Computed values

m-HfO2, tantalum–hydrogen complex (Ta_Hf–H_i), lowest-energy structure taken separately for each charge by DFT-r2SCAN (remark: not checked against measurements) -> lowest principal value of the elastic dipole (positive if it expands the crystal) (charge 0) -4.7 eV, middle principal value of the elastic dipole (positive if it expands the crystal) (charge 0) -1.1 eV, highest principal value of the elastic dipole (positive if it expands the crystal) (charge 0) 0.3 eV